Calculated properties

At the r²SCAN level, InPS4 (I-4) shows an electron DOS mass of 0.63 m_e, a smallest principal value of the conduction-band effective mass tensor of 0.56 m_e, a maximum directional electron effective mass of 0.65 m_e, an energy of the next band above the CBM at the same k-point, relative to the CBM of 0.66 eV, a DOS effective mass m_d* for holes of 1.66 m_e and a lowest hole effective mass in any crystal direction of 0.82 m_e.